1. the aqueous cleavage of the Si-O bond of Si(OCH3)2(CH=CH2)-OCH3 by acid hydrolysis with H3O⁺, 3 further explicit waters, etchant at 1 mol/L, associative path: r2SCAN-D4/SMD//B3LYP-D4 (remark: this method missed its lab check; probably too high, as the hydronium must stay beside the bond) Gibbs free energy of the reactant complex relative to the separated reactants at 25 °C 15.3 kJ/mol, free energy of TS1 (Si–O formation with H transfer) relative to the isolated reactants at 25 °C 77.9 kJ/mol, G_rel of the intermediate (adduct, 25 °C, separated reactants as reference) 66.4 kJ/mol, Gibbs free energy of TS2 (Si–O bond cleavage with H transfer) relative to the separated reactants at 25 °C 66.8 kJ/mol, G_rel of the product complex (25 °C, reference: infinitely separated reactants) 11.9 kJ/mol
2. bare Ir(111), C atom (bonded to 2 H, O and C; one of 4 alike) of intact adsorbed Si(OEt)4, coverage 0.98 per nm²: PBEsol ΔSCF on r2SCAN+rVV10 geometries (remark: its lab check passed, but had no case like this) C 1s core-level binding energy (CLBE, Fermi-level reference, aligned to one measured peak) 285.99 eV
3. Ca-doped SrTiO₃ perovskite (4 Ca replacing Sr per 8 f.u.), one quasi-random cell, (001) film clamped to the lattice of SrVO3, space group Pm, pseudocubic axes a ≤ b: DFT (PBEsol) (remark: not checked against measurements; the perovskite cell's tilts and polarity may come from its cation order; for one orientation of the dopants; omits the quantum motion that keeps real SrTiO3 non-polar; includes local shifts around the defects) average a-axis polar displacement of titanium atoms 0.000 Å, mean Ti polar displacement ⟨ub⟩ 0.009 Å, average polar shift of Ti in the c direction 0.128 Å
4. single Cu adatom on free-standing graphene containing a reconstructed V2(555-777) divacancy, adatom at its adsorption site, supercell with 70 sheet atoms: r2SCAN+rVV10 E_vac − EF on the atom's side 4.32 eV
5. adsorbed HI on Al-terminated RuAl(100): RPBE//rev-vdW-DF2 (remark: the same calculation in rev-vdW-DF2 missed its lab check) surface binding energy of the adsorbate, Eb (negative if bound) -0.03 eV
6. the aqueous cleavage of the Ga-N bond of Ga(OH)2(H2O)-NHGa(OH)2(H2O) (a cluster model of GaN) by H2SO4, 3 further explicit waters, etchant at 1 mol/L, its parts already together, a path on which the metal first binds the new group: ωB97M-V/C-PCM//B3LYP-D4 (remark: this method missed its lab check; the change with temperature is unreliable; the metal has fewer neighbors than in many solids, so may react far more easily than its film; the metal may hold too few waters; ωB97M-V's barriers on metals are below measured ones; forms with a further bridge, which can be much lower, were left out) decadic logarithm of the Eyring–Polanyi rate per bond in s⁻¹ at 80 °C with the pre-formed etchant complex at 1 mol dm⁻³ 4.6, decadic logarithm of the Eyring–Polanyi rate per bond in s⁻¹ at 160 °C with the pre-formed etchant complex at 1 mol dm⁻³ 6.3
7. amorphous In-Ga-Zn oxide (In:Ga:Zn = 4:2:3), In atom (bonded to 5 O; to 6 O without the defect; 2.98 Å from the defect) at interstitial H (charge -1; as a hydroxyl; nearest metals Zn at 2.3 Å, Zn at 2.5 Å, Zn at 2.7 Å, In at 2.7 Å and In at 2.8 Å): r2SCAN meta-GGA (remark: such values missed their lab check, which had only other elements; a learned potential made the glass; it may ionize in a larger cell; metals trap two of the electrons, and in HSE06 such forms are almost never as stable as charge +1) ¹¹⁵In nuclear quadrupole coupling constant (C_Q) 274 MHz, ηQ 0.63
8. intact N₂ molecule in the interstitial space of amorphous In–Ga–Zn oxide (In/Ga/Zn = 2/1/2), at a site beside a void where it rests at charge 0 as an N2 molecule, with N bonded to In at 2.48 Å, and N bonded to Zn at 2.38 Å, Fermi level at the conduction band minimum, against N2 gas: HISS (remark: a learned potential made the glass; not checked against measurements; without dispersion; one site in one model; includes a lasting rearrangement of the glass) E_form, charge state 0 1.46 eV